Calculated properties

ZrO2 (space group P42/nmc), -1% biaxial strain in the (110) plane by GGA-PBEsol => calculated smallest direct gap 4.032 eV; vs experiment: ZrO2 (tetragonal, P42/nmc): smallest direct gap = 5.87 eV (film, nanostructure, 5 nm layers in Al2O3 nanolaminate, Al2O3 absorption subtracted, optical transmission and reflection)